1. ScO2 (C2/m), -1.5% uniaxial strain along [100]: r²SCAN computed smallest direct gap 4.096 eV
2. MgCd₂ZnSe₄ (Pm, No. 6), at 0.5 GPa: GGA-PBEsol computed band gap 1.04 eV
3. SnSiGe4N8 (Pm): r²SCAN density 5.175 g/cm³, mean distance to the nearest neighbour 1.819 Å, lattice constant a 7.994 Å, lattice constant b 3.105 Å, lattice constant c 8.108 Å, β of the conventional cell 118.9 °
4. Au₂InGaSe₄ (I4̄, No. 82): r²SCAN density 7.123 g/cm³, mean distance to the nearest neighbour 2.504 Å, lattice constant a 5.983 Å, lattice constant c 11.65 Å, mean distance from the Au site to its 4 nearest neighbours 2.610 Å